{"formula": "monoclinic gallia", "case": "Li_Ga–Li_Ga center", "xc": "DFT-r2SCAN", "remark": "Li_Ga–Li_Ga(-4) may not be converged", "binding energy (positive if they attract) (Li_Ga(-2) + Li_Ga(-2) → Li_Ga–Li_Ga(-4)) [eV]": -1.51}
{"formula": "chalcopyrite AGS(101) surface", "sg": "I-42d", "case": "Ag termination above S and, on the other side, S termination above Ga", "xc": "DFT-r2SCAN", "mean surface energy [J/m²]": 0.47, "mean tensile surface stress averaged over directions [N/m]": -0.1}
{"formula": "SnxPt1−xSe2 (x = 0.762)", "sg": "P-3m1", "case": "configurationally random alloy", "xc": "r²SCAN+rVV10", "mean nearest neighbour distances (Sn–Se) [Å]": 2.71, "mean nearest neighbour distances (Pt–Se) [Å]": 2.52}
{"formula": "tetragonal rutile stannic oxide", "case": "Al_Sn–Ga_Sn center", "xc": "DFT-r2SCAN", "binding energy (positive if they attract) (Al_Sn(0) + Ga_Sn(-1) → Al_Sn–Ga_Sn(-1)) [eV]": 0.11, "binding energy (positive if they attract) (Al_Sn(-1) + Ga_Sn(-1) → Al_Sn–Ga_Sn(-2)) [eV]": -0.41}
{"formula": "Cs2U2O7 (caesium diuranate)", "sg": "C2/m", "case": "(20-1) surface plane, O termination above O and U", "xc": "DFT-r2SCAN", "surface energy [J/m²]": 0.46}
{"formula": "As2SO6(001) surface", "sg": "P21212", "case": "2 O termination above As2S", "xc": "r²SCAN+rVV10", "cleavage energy [meV/Å²]": 23.5, "tensile surface stress averaged over directions [N/m]": 0.0}
{"formula": "Cu2Sr3Ba", "sg": "C2/m", "xc": "r²SCAN+rVV10", "computed band gap [eV]": 0.00}
{"formula": "kesterite-type copper magnesium tin selenide", "case": "Al_Sn center, in the growth that favours it most", "xc": "r²SCAN with HSE06 band edges", "formation energy with Fermi level in mid gap [eV]": 0.40}
{"formula": "C6H12N2NiO6(001) surface", "sg": "P21", "case": "H termination above OH2 (out of CONH3), C (out of CH), COH, H (out of CH), CNH (out of CONH3) and O", "xc": "r²SCAN+U+rVV10", "surface energy [J/m²]": 0.21}
{"formula": "hexagonal cadmium(II) selenide", "case": "Se_Cd center", "xc": "DD-RSH-CAM", "remark": "further charges may be stable", "emission width at 300 K (electron capture at charge +1) [eV]": 0.43}
{"formula": "Rh2LaP2(101) surface", "sg": "P4/nmm", "case": "P termination above Rh", "xc": "DFT-r2SCAN", "outer atoms move out from slab middle (P) [Å]": -0.34}
{"formula": "Mg3Se2S", "sg": "Cc", "case": "Tm_Mg center, site 4a at 0 0.08 0", "xc": "r²SCAN+rVV10 with HSE06 band edges", "remark": "further charges may be stable; 4f levels left out", "transition level above valence band (+1/0) [eV]": 3.28, "transition level below conduction band (+1/0) [eV]": 0.57}
{"formula": "Si2N2O (disilicon dinitride oxide)", "sg": "Cmc21", "case": "F_O–N_O center", "xc": "DFT-HSE06", "binding energy (positive if they attract) (Fermi level at the valence band's top) [eV]": -0.27, "binding energy (positive if they attract) (Fermi level at mid-gap) [eV]": 0.69}
{"formula": "SrAgxCu1−xAs (x = 0.5)", "sg": "P63/mmc", "case": "configurationally random alloy", "xc": "DFT-HSE06", "gaps to the conduction edge at other points (M) [eV]": 0.83}
{"formula": "PbUO4 (lead uranate)", "sg": "Pbcm", "case": "V_U center", "xc": "r²SCAN with HSE06 band edges", "zero phonon line (electron capture at charge -2) [eV]": 1.77, "relaxation energy (electron capture at charge -2) [eV]": 1.07, "mean phonon energy (electron capture at charge -2) [meV]": 40, "lower bound on the Huang Rhys factor (electron capture at charge -2)": 26.4, "classical barrier to nonradiative capture (electron capture at charge -2) [eV]": 0.12, "emission peak if radiative (electron capture at charge -2) [eV]": 0.70}
{"formula": "YCoGe", "sg": "Pnma", "case": "(101) surface, ending in YGe over Y", "xc": "DFT-r2SCAN", "outer atoms move out from slab middle (Ge) [Å]": -0.08, "outer atoms move out from slab middle (Y) [Å]": -0.06}
{"formula": "LaVxY1−xO3 (x = 0.125)", "sg": "Pnma", "case": "configurationally random alloy", "xc": "r²SCAN+U", "mean sizes of spin moments in atomic spheres (V) [μB]": 1.54}
{"formula": "GaN (gallium(III) nitride)", "case": "O_N–F_i center", "xc": "DFT-r2SCAN", "remark": "O_N–F_i(+2) can rearrange into a lower defect", "transition level above valence band (+2/0) [eV]": -0.49}
{"formula": "marcasite-type RuTe2", "sg": "Pnnm", "case": "(010) surface, ending in Te over Ru, from the bulk band edges", "xc": "DFT-HSE06", "electron affinity [eV]": 3.72}
{"formula": "PrRhSi2", "sg": "Cmcm", "case": "(010) surface, ending in Si over Pr", "xc": "DFT-r2SCAN", "surface energy [J/m²]": 1.61}
{"formula": "sulvanite-type copper vanadium telluride", "case": "v_V center", "xc": "r²SCAN+rVV10 with HSE06 band edges", "remark": "further charges may be stable", "zero phonon line (electron capture at charge 0) [eV]": 0.57, "relaxation energy (electron capture at charge 0) [eV]": 0.04, "emission peak if radiative (electron capture at charge 0) [eV]": 0.53, "emission width at 300 K (electron capture at charge 0) [eV]": 0.10}
{"formula": "Zn2La2O5", "sg": "Pnma", "case": "Cl_O center, site 8d at 0.04 0.64 0.92", "xc": "r²SCAN with HSE06 band edges", "transition level above valence band (+1/-1) [eV]": 2.54, "transition level below conduction band (+1/-1) [eV]": 0.85}
{"formula": "Ni4Ti3(10-11) surface", "sg": "R-3", "case": "half a plane of Ni termination above Ni and Ti", "xc": "DFT-r2SCAN", "outer atoms move out from slab middle (Ni) [Å]": -0.43}
{"formula": "Ga3InAs4", "sg": "P-43m", "case": "Mg_Ga center, in the growth that favours it most", "xc": "r²SCAN+rVV10 with HSE06 band edges", "formation energy with Fermi level at valence band top (charge 0) [eV]": 0.83, "formation energy with Fermi level at valence band top (charge -1) [eV]": 0.86}
{"formula": "ZrCaTeO6(0001) surface", "sg": "P-31c", "case": "half a plane of Ca termination above 3 O, from the bulk band edges", "xc": "DFT-HSE06", "ionization energy [eV]": 7.10}
{"formula": "olivine dimagnesium silicate", "experiment": "band gap 8.4 eV (forsterite, single crystal)", "xc": "DFT-r2SCAN", "computed least direct gap [eV]": 5.66}
{"formula": "BaMoxSn1−xO3 (x = 0.75)", "sg": "P4/mmm", "case": "configurationally random alloy", "xc": "r²SCAN+U", "mixing energy [meV/atom]": -4.1, "interaction parameter [eV per shared site]": -0.109, "net spin moment [μB/atom]": 0.00, "density [g/cm³]": 6.92, "volume above Vegard's law [%]": 0.5}
{"formula": "Bi2(SeO3)2(SeO4)", "sg": "C2/c", "case": "(100) surface, ending in O over O and Bi, from the bulk band edges", "xc": "DFT-r2SCAN", "electron affinity [eV]": 3.29}
{"formula": "Pb3AlZr5(10-11) surface", "sg": "P63/mcm", "case": "half a plane of Zr2Al termination above Pb", "xc": "DFT-r2SCAN", "work function [eV]": 3.79}
{"formula": "RhLaS3(001) surface", "sg": "Pnma", "case": "S termination above La", "xc": "DFT-r2SCAN", "outer atoms move out from slab middle (S) [Å]": 0.10}
{"formula": "RuPSe", "sg": "P21/c", "case": "Ru vacancy, in the growth that favours it most", "xc": "r²SCAN with HSE06 band edges", "remark": "further charges may be stable", "formation energy with Fermi level in mid gap [eV]": 2.51}
{"formula": "Ta2SnO6", "sg": "C2/c", "case": "Sn_i center", "xc": "DFT-HSE06", "transition level above valence band (+4/+2) [eV]": 1.45, "transition level below conduction band (+4/+2) [eV]": 1.58}